Computed values

Calculations on CH3COH adsorbed on the Rh(111) surface with optB88-vdW//rev-vdW-DF2 (remark: the same calculation in rev-vdW-DF2 missed its lab check) yield a formation energy (against CH4(g), H2O(g) and H2(g)) of 1.46 eV. Calculations on RuH2(PF3)2 adsorbed on the Ru(0001) surface with optB88-vdW//rev-vdW-DF2 (remark: the same calculation in rev-vdW-DF2 missed its lab check; a ligand is bound by another atom than usual) yield a formation energy (against Ru(s), HF(g), PH3(g) and H2(g)) of -5.84 eV. Calculations on O interstitial in amorphous InGaZnO4 (site hosting a peroxide anion at net defect charge 0, cation–O distances 1.88 Å (Ga) and 2.07 Å (Zn) for one atom, 2.00 and 2.22 Å (both Zn) for the other, electron chemical potential at the CBM, ½O2 reference state) with r2SCAN (remark: a learned potential made the glass; not checked against measurements, and a related check on crystals missed; a single hole may be bound too weakly; one site in one model) yield a formation energy (charge -1) of 0.29 eV. With RPBE//rev-vdW-DF2, we obtain for SiH3 adsorbed on the Mo(110) surface precovered with 7.1 × 10^14 F atoms/cm² (supercell area of 1.12 nm²) (remark: the same calculation in rev-vdW-DF2 missed its lab check on clean surfaces; the layer rearranges into a higher form than its reference, and a lower one may exist; an adsorbed state may be short-lived) a formation energy (against SiH4(g) and H2(g)) of -0.79 eV and a change in adsorption energy from the clean surface (positive if weaker) of 0.82 eV.